First-principles data

GePtZr [F-43m, cubic] | GGA-PBEsol (remark: without LO-TO splitting) | highest optical phonon frequency at Γ: 213 cm-1
Al7CuNb2Ta [Cm, monoclinic] | PET-OMAD-S (machine-learned potential) (remark: without LO-TO splitting) | highest optical phonon frequency at Γ: 368 cm-1